First-principles data

SSeTi (Cm) by BEEF-vdW => electronic density of states near the Fermi level (within about 0.2 eV) 0.505 states/eV per atom
Fe<sub>3</sub>Mn<sub>13</sub> (Amm2), +2.4% biaxial strain in the (100) plane by PBEsol (remark: doubtful) => lattice parameter a 6.829 angstrom, lattice parameter b 7.035 angstrom, c lattice constant 7.175 angstrom, theoretical density 8.495 g cm⁻³, ⟨d<sub>NN</sub>⟩ 2.439 angstrom, d<sub>min</sub>(Mn–first shell) 2.432 angstrom
tetragonal zinc phosphide by B3LYP => theoretical electronic band gap 1.38 eV; vs experiment: band gap = 1.5 eV (tetragonal, direct)
CuEu<sub>2</sub>H<sub>6</sub> (P-3m1) by HSE06 => theoretical electronic band gap 0.00 eV
CoRu<sub>3</sub>TaTi<sub>3</sub> (P4mm) by PBEsol => formation energy per atom -0.57 eV atom⁻¹
InGa2 (I4/mmm), +1% biaxial strain in the (001) plane by r2SCAN (remark: doubtful: the k-mesh, or the interpolation on it, may be too coarse) => average volume per atom 21.2 Å3/atom
L12 Ni3Sn (Pm-3m), -2.4% uniaxial strain along [001] by MS-B86bl (remark: doubtful: the average over energy may be far from the value at the Fermi level itself, and can even change the other way) => electronic density of states near the Fermi level (within about 0.2 eV) 0.639 states/eV per atom
Cu2GeSTe2 (Imm2) by PBEsol => electronic density of states near the Fermi level (within about 0.2 eV) 0.262 states/eV per atom
CaMgRb<sub>2</sub>Sb<sub>2</sub> (Ima2) by PBE0 (remark: doubtful: it includes the strain energy of another functional's geometry) => ΔE vs. P-4m2 order 2.824 meV atom⁻¹
CaCo<sub>3</sub>Ge<sub>3</sub>O<sub>12</sub>Si (R-3) by LDA+U => maximum site-projected spin moment 2.706 μ_B
Ca<sub>2</sub>MoO<sub>4</sub> (Cmce), at 8 GPa by PBEsol (remark: doubtful: two programs disagree under PBEsol) => 589 nm reflectivity 4.663 %, n(589 nm) 1.528
Ba<sub>5</sub>Bi<sub>2</sub>OSe (P4/mmm), on the lattice of Ba5Bi2OTe by SCAN => orientationally averaged effective hole mass (harmonic average) 0.221 m_0
cristobalite-type NOP (I2<sub>1</sub>2<sub>1</sub>2<sub>1</sub>) by r2SCAN-L => average volume per atom 12.3 Å3/atom
lithium tetrachlorogallate (I-4) by GW (G₀W₀@r2SCAN) => theoretical electronic band gap 8.03 eV
CuIn<sub>3</sub>La<sub>3</sub>Pt<sub>2</sub> (P-62m) by r2SCAN+D3(BJ)-ATM => average volume per atom 23.5 Å3/atom
ordered Ge<sub>0.5</sub>Sn<sub>0.5</sub>S<sub>0.5</sub>Te<sub>0.5</sub> (I-4m2) by PET-OMat-S (machine-learned potential) => formation energy per atom -0.16 eV atom⁻¹
CCr<sub>2</sub>Mo (Cmcm), -1.5% uniaxial strain along [100] by TM => theoretical electronic band gap 0.00 eV
Cu<sub>2</sub>MnS<sub>4</sub>Ti (Fmm2) by AM05 => orientationally averaged effective hole mass (harmonic average) 0.858 m_0, maximum site-projected spin moment 4.011 μ_B
Mo<sub>4</sub>N<sub>3</sub> (I4/mmm), on the lattice of Ti4N3 by PBEsol => electronic density of states near the Fermi level (within about 0.2 eV) 0.835 states/eV per atom
ordered Ba<sub>0.5</sub>Sr<sub>0.5</sub>Ca<sub>2</sub>PBi (P4mm), P4mm order with 100% unlike pairs by r2SCAN => average volume per atom 37.2 Å3/atom
Al3GaO4 (C2), -1% biaxial strain in the (001) plane by HSE06 => average volume per atom 12.6 Å3/atom
In5AlAs4Sb2 (P3m1) by PBEsol => bulk modulus B 52 GPa
Fe<sub>2</sub>MnNi<sub>2</sub>Pt (P4mm), +1% biaxial strain in the (001) plane by r2SCAN (remark: doubtful) => net magnetic moment μ 0.00 Bohr magnetons per atom
Cd<sub>2</sub>Cu<sub>4</sub>HfS<sub>8</sub>Sn (Amm2), +0.8% uniaxial strain along [100] by PBEsol => elastic strain energy 0.245 meV atom⁻¹, stress along the uniaxial loading direction (positive for tension) 0.559 GPa
Au<sub>2</sub>Pd (Cmmm) by PET-OMat-S (machine-learned potential) => ΔE vs. I4/mmm order -7.887 meV atom⁻¹
Ag<sub>8</sub>In<sub>3</sub>Sb (R3m) by PET-MAD-S 1.6 (machine-learned potential) => average volume per atom 20.3 Å3/atom
In<sub>6</sub>SnSr<sub>2</sub> (P-3m1) by r2SCAN+SOC (remark: doubtful) => electronic density of states near the Fermi level (within about 0.2 eV) 0.434 states/eV per atom
SnMnCrO6 (P312) by SCAN+rVV10 (remark: doubtful: it includes the strain energy of another functional's geometry) => formation energy per atom -2.07 eV atom⁻¹
copper molybdate-III, +1% biaxial strain in the (001) plane by PBEsol (remark: doubtful) => elastic strain energy 0.946 meV atom⁻¹, half-trace of the in-plane stress tensor (compression negative) 1.995 GPa
S<sub>4</sub>TeZr (P2/m) by LDA (remark: doubtful: it includes the strain energy of another functional's geometry) => formation energy per atom -0.87 eV atom⁻¹
Al<sub>2</sub>MnO<sub>6</sub>Pb (R3) by PBEsol (remark: not the ground state) => single-crystal elastic constant C44 64.96 GPa, maximum site-projected spin moment 2.489 μ_B, Poisson's ratio (Voigt–Reuss–Hill average) 0.296, longitudinal wave velocity of the polycrystalline aggregate 6.563 km/s, transverse wave speed c<sub>T</sub> in a polycrystalline solid 3.531 km/s, elastic Debye temperature θ<sub>D</sub> 540.5 K
Mn<sub>2</sub>Pd<sub>9</sub>Zr (P4/mmm), +2.4% uniaxial strain along [100] by PBEsol => electronic density of states near the Fermi level (within about 0.4 eV) 0.742 states/eV per atom, electron spin polarization in an energy window around E<sub>F</sub> 10.26 %, maximum site-projected spin moment 3.824 μ_B, elastic strain energy 3.325 meV atom⁻¹, stress along the uniaxial loading direction (positive for tension) 3.092 GPa